the gas-phase reaction SiCl3N(C(CH3)(NCH3))(CH3) → SiCl3N(C(CH3)(N))(CH3) + CH3 by optB88-vdW//PBE0-D3(BJ) (remark: not checked against measurements) → heat of reaction, ΔH, at 298 K 348.4 kJ/mol
isolated system of one neutral cobalt atom and one neutral mercury atom, lowest-energy electronic state found by scalar-relativistic r²SCAN → HOMO energy at 2.4 Å -3.94 eV
ZrSi2 in Cmcm, off-center Co on the Zr site by LAK + defect scattering theory (remark: not checked against measurements) → average residual resistivity per at.% over crystal directions, dilute limit 82.9 μΩ cm per at.%
pristine surface of amorphous Al2O3, surface Al atom (bonded to 3 O, and to Cl of the adsorbate; 0.2 Å below the adsorbate-free surface's top heavy atom) beside reacted HfCl4 (split into Cl3Hf (on Al and O) and Cl (on Al)), areal coverage of 0.90 per square nanometer by HSE06 ΔSCF on r²SCAN+rVV10 geometries (remark: its lab check passed, but had no case like this; one small patch, and a learned potential made the glass; its calibration, in a metal, may not carry over; other products may be lower) → Al 2p3/2 BE (vs. E_vac of the adsorbate-free surface, one-point calibration to experiment) 80.55 eV
low quartz (SiO2), complex of a vacant O site and a Mg-on-Si substitution (VO–MgSi), charge -1, spin 1/2, about C1 symmetry, nucleus: O with 2 Si at 1.62 Å, 1.62 Å from the atom with the most spin by r²SCAN on HSE06 geometries (remark: in a test radical the isotropic part was over 25% off the all-electron value) → ¹⁷O A_iso -85.6 MHz, anisotropic ¹⁷O hyperfine coupling constant b (A∥ = a + 2b) -6.97 MHz
a single Sb adatom on Mo(110) by transition-state theory on RPBE with r²SCAN+rVV10's prefactor (remark: the same calculation in r2SCAN+rVV10 missed its lab check on barriers) → site-to-site jump frequency per path along the easiest direction at 25 °C 1200 s⁻¹, site-to-site jump frequency per path along the easiest direction at 100 °C 87000 s⁻¹, site-to-site jump frequency per path along the easiest direction at 250 °C 1.1e+07 s⁻¹, site-to-site jump frequency per path along the easiest direction at 400 °C 1.6e+08 s⁻¹
clean (100) surface of TiN, F atom (in C5H2F5O2; bonded to C; one of 4 alike) of reacted hexafluoroacetylacetone (enol) (split into C5H2F5O2 (on Ti) and F (on Ti)), areal coverage of 0.86 per square nanometer by RPBE ΔSCF on r²SCAN+rVV10 geometries (remark: not checked against measurements; other products may be lower) → core-level F 1s binding-energy shift (relative to F bonded to C in gaseous Hhfac, 1.32 Å from its heavy neighbour, after adding the adsorbate-free surface's work function) -2.74 eV
bare C54-TiSi2(001), reaction SiMe3(NMe2) → C5H14NSi* + H* (by C-H scission; SiMe3(NMe2) = (dimethylamino)trimethylsilane), 1.57 nm² cell by r²SCAN+rVV10 (remark: not checked against measurements; other bonds change too; the slab has a lower form) → reaction energy to the adsorbed products, relative to the separated reactants -0.45 eV
cubic BAs in F-43m, interstitial F atom (F_i), atoms exchanged with reservoirs of the pure elements by HSE06 hybrid DFT (remark: a lower state may be missing; not checked against measurements) → defect formation energy with E_F halfway between the VBM and CBM 1.08 eV, ground-state defect charge for E_F − E_V = E_g/2 0.00 e, E_form at the VBM (q = +1) 0.31 eV, E_form at the VBM (q = 0) 1.08 eV, E_form at the VBM (q = -1) 2.14 eV
H-transfer step from adsorbed CH3N(C)CH3 to the Ru(0001) surface, CH3N(C)CH3* → CH3N(C)CH2* + H* by r²SCAN+rVV10//rev-vdW-DF2 (remark: not checked against measurements) → reaction energy relative to isolated adsorbed species, without coadsorbate interactions -0.05 eV
thermal atomic layer deposition of MoSi2 from MoO2Br2 followed by SiH4 on the Si-terminated (112) surface of tetragonal MoSi2, doses: 10 Pa for 2 s then 100 Pa for 10 s, with 5 s purges by a mean-field microkinetic model on optB88-vdW//rev-vdW-DF2 (worse than guessing on published processes) (remark: this model missed its lab check; some by-products' volatility is assumed; saturation is unsure, as dense layers rebuild the surface; no growth of MoSi2, with solid SiO2 favoured; that may be false, as this functional puts deposition too far uphill) → net GPC (Mo, 100 °C) 0.00 atoms/nm², net GPC (Si, 100 °C) 0.00 atoms/nm², net GPC (Mo, 300 °C) 0.00 atoms/nm², net GPC (Si, 300 °C) 0.00 atoms/nm², net GPC (Mo, 400 °C) 0.00 atoms/nm², net GPC (Si, 400 °C) 0.00 atoms/nm²
slab model of the orthorhombic Pca21 ZrO2 (010) surface (free-standing, 8 cation layers), c as the polar axis, lateral cell dimensions optimized, areas of the unrelaxed slab, no adsorbates by r²SCAN+rVV10 (remark: not checked against measurements; the k-mesh can miss a band edge) → bulk-referenced electron affinity (average of the two surfaces) 3.29 eV
reaction Ti(N(CH3)2)3Cp(g) + 2 Al(CH3)2Cl(g) + 15/2 H2(g) → TiAl(s) + Al(CH3)Cl2(g) + 3 HCN(g) + 11 CH4(g) by RPBE//rev-vdW-DF2 (remark: this method missed its lab check, putting depositions too far uphill) → reaction energy (electronic) -4.95 eV, reaction Gibbs energy at 200 °C with all gaseous species at partial pressures of 1 bar -7.64 eV, reaction Gibbs energy at 300 °C with all gaseous species at partial pressures of 1 bar -8.32 eV, reaction Gibbs energy at 400 °C with all gaseous species at partial pressures of 1 bar -8.97 eV
a-InGaZnO4 at a low density of 5.53 g/cm³, O atom (bonded to 1 Ga and 2 Zn; 3.41 Å from the defect) at an O vacancy (charge +2; the missing O was bonded to 2 Ga and 2 Zn; nearest metals Zn at 2.1 Å, Ga at 2.3 Å, Ga at 2.4 Å, Zn at 2.4 Å and Ga at 2.9 Å) by LAK on r²SCAN geometries (remark: such values missed their lab check; a learned potential made the glass) → NQCC C_Q for ¹⁷O 3.24 MHz
a 4-atom W cluster on bare CoSi2(111), ending in a Si-Co-Si trilayer, unreacted with the surface by r²SCAN+rVV10 (remark: this method missed its lab check; rests on an intact structure that is metastable against reacting with the surface; the flat form isn't level) → energy of the heaped or upright form less the flat-lying form 0.28 eV
gaseous MoCl(PMe3)2, name: chlorobis(trimethylphosphine)molybdenum by r²SCAN-D4//ωB97X-D3(BJ) → electronic energy of the sextet state with respect to the quartet state 0.23 eV, electronic energy of the S = 1/2 state relative to the S = 3/2 state 0.46 eV
wurtzite AlN in P63mc, H-on-N substitution (HN), charge state -1, 1 unpaired electron, off-center H, resembling a vacancy-interstitial pair by HSE06 hybrid DFT (remark: from a small supercell, whose images affect the defect strongly; rough, as a distortion around the defect is nearly unstable) → H–Al stretching force constant for the nearest Al among the neighbors of H and of its initial site 4.7 eV/Å², spring constant for stretching between hydrogen and the 2nd closest aluminum atom adjacent to it or to its initial position 0.0 eV/Å², k_stretch(H–Al) for the 3rd closest Al to H among those adjacent to it or to its initial site 0.0 eV/Å², k_stretch(H–N) for the 2 nearest N neighbouring H or its starting site 2.7 eV/Å², H–Al stretching force constant for the 4th to 5th nearest Al among the neighbors of H and of its initial site -1.2 eV/Å², stretching constant k(H–N) for the 3rd–4th nearest N among atoms neighboring H or its starting site 2.7 eV/Å²
gas-phase dissociation Hf(OMe)4(AsH3) → Hf(OMe)3(AsH3) + OCH3 by B2GP-PLYP-D3(BJ)//ωB97X-D3(BJ) (remark: not checked against measurements) → D_0 5.13 eV
Mo_i in amorphous Nb2O5, in charge state +5, E_F = (E_VBM + E_CBM)/2, averaged over the most favourable site per cell by HSE06 on r²SCAN geometries (remark: not checked against measurements; a learned potential made the glass) → dissolution energy with respect to a free Mo atom -10.98 eV
SiH2Cl2 adsorbed on Si-terminated PtSi(011) (axes b < a < c) by detailed balance with unit sticking on optB88-vdW//rev-vdW-DF2 (remark: the same calculation in rev-vdW-DF2 missed its lab check on binding energies) → common logarithm of the desorption rate coefficient k_des in s⁻¹ at 200 °C 11.3, common logarithm of the desorption rate coefficient k_des in s⁻¹ at 300 °C 12.0, common logarithm of the desorption rate coefficient k_des in s⁻¹ at 400 °C 12.4
the gas-phase dissociation AlMe2(NH3) → AlMe2 + NH3 by r²SCAN-D4//ωB97X-D3(BJ) (remark: not checked against measurements) → D_0 0.88 eV
amorphous TiO2 with 4.1 OH per nm², reaction C4H12NSi* + H2 → C4H13NSi + H* at a full inhibitor layer of bis(dimethylamino)dimethylsilane (bound by SiMe2(NMe2)2 + H* → SiC4H12N* + C2H7N; 2.0 per nm²), 1.46 nm² cell by optB88-vdW//r²SCAN+rVV10 (remark: r2SCAN+rVV10 missed its lab check on layers' densities and losses; one patch of a glass that a learned potential made; the saddle covers only part of the step) → activation energy from the adsorbed state 2.18 eV, E_TS relative to the separated reactants 2.09 eV
clean Rh(111), C atom (in CO; bonded to O, and to 3 Rh of the surface; one of 2 alike) of reacted dicobalt hexacarbonyl tert-butylacetylene (split into C10H10Co2O4 (on Rh) and 2 × CO (on Rh)), areal coverage of 1.01 per square nanometer by RPBE ΔSCF on r²SCAN+rVV10 geometries (remark: not checked against measurements; other products may be lower) → core-level C 1s binding-energy shift (relative to C bonded to O and Co in gaseous CCTBA, after adding the adsorbate-free surface's work function) -2.65 eV
Al in Fm-3m, Cu_Al + N_i defect complex, supercell with 108 lattice sites by RPBE on rescaled r²SCAN geometries (remark: not checked against measurements; takes r2SCAN's k-mesh correction, which is too large for this functional; may not be converged with the k-mesh) → E_b of the most stable configuration found (E_b > 0 for attraction) 0.034 eV
4H-SiC in P63mc, Ru-on-C substitution (RuC), Wyckoff 2a site, 4-fold coordinated by Si, mean neighbour distance 1.89 Å by DD-RSH-CAM (remark: less sure for a partly filled d or f shell; a charge may not be stable) → transition level ε(0/−) measured from the VBM 3.01 eV, transition level ε(0/−) measured down from the CBM 0.32 eV, transition level ε(−/2−) measured from the VBM 3.05 eV, transition level ε(−/2−) measured down from the CBM 0.29 eV
gas-phase negative ion formation via e⁻ + CF2Cl → CF2⁻ + Cl by CCSD(T)//ωB97X-D3(BJ) (remark: not checked against measurements) → thermochemical onset at 0 K 1.84 eV
cyclo[CH(O)CHCHCHCH] adsorbed on Co(0001) by rev-vdW-DF2 → nearest-neighbour O_ads–Co_surf distance 2.02 Å, nearest-neighbour C_ads–Co_surf distance 2.03 Å, d(O–C) in the adsorbate 1.45 Å, longest intra-adsorbate C-C bond length 1.55 Å
Si30C10O55H30 supercell representing OSG (SiCOH) with 1 terminal methyl per 3 Si, reaction Si-CH3 + H2O → Si-OH + CH4 of one molecule with one Si-CH3 bond, one site picked for a low-lying product, d(Si–C) = 1.83 Å, attacked Si bound to 3 O + 1 C, leaving C to 3 H + 1 Si, ∠Si–C–X = 109°, 112°, 113° by r²SCAN+rVV10 (remark: not checked against measurements; the glass is a bond-switching model) → pre-reactive complex energy relative to the separated reactants (free molecule and empty glass) -0.07 eV
amorphous In-Ga-Zn-O (In:Ga:Zn = 1:3:2), Ga atom (bonded to 5 O; 2.65 Å from the defect) at interstitial H (charge -1; as a hydroxyl; nearest metals Zn at 2.2 Å, Ga at 2.5 Å, Ga at 2.7 Å, In at 2.8 Å and Ga at 3.0 Å) by r2SCAN meta-GGA (remark: not checked against measurements; a learned potential made the glass; it may ionize in a larger cell; metals trap two of the electrons, and in HSE06 such forms are almost never as stable as charge +1; includes a lasting rearrangement of the glass; without the cell's charged background, about 0.2 eV higher per unit of positive charge; with the core hole its sign may differ) → ΔE_B(Ga 1s, initial state) with respect to the pristine-film Ga average -0.35 eV, initial-state ΔBE(Ga 1s) vs. the same atom without the defect -0.27 eV
wurtzite-type Al0.75Sc0.25N with yttrium substituted on 8.33% of the cation sites, biaxially strained (+3%) (0001) film, single Al32Sc12Y4N48 SQS, coherent polarization reversal through the layered hexagonal phase by r2SCAN meta-GGA (remark: not checked against measurements) → ferroelectric switching barrier 120.6 meV per formula unit, end-point energy difference of the switching path (final minus initial) at fixed dopant arrangement 12.6 meV per formula unit
first transition state in the aqueous cleavage of the Sn-O bond of Sn(OH)3-OIn(OH)2(H2O) (a cluster model of an oxide of In, Ga, Zn or Sn, such as IGZO or ITO) by HF2⁻, 3 further explicit waters, etchant at 1 mol/L, a path on which the metal first binds the new group; at this point: Sn-F forms and H transfer by B3LYP-D4/C-PCM → r(Sn–O_leaving) 2.128 Å, abs(ν_imag) 42 cm⁻¹, length of the forming Sn–F bond 3.259 Å, forming bond–leaving group bond angle 92 °
interstitial O in amorphous In-Ga oxide (In:Ga = 1:5), at a site where it rests at charge 0 as a peroxide ion, with O bonded to Ga at 1.97 Å, Ga at 2.01 Å, and O bonded to Ga at 1.92 Å, Ga at 2.02 Å by HSE06 hybrid DFT (remark: a learned potential made the glass; not checked against measurements, and a related check on crystals missed; a single hole may be bound too weakly; one site in one model) → effective U of the defect -1.41 eV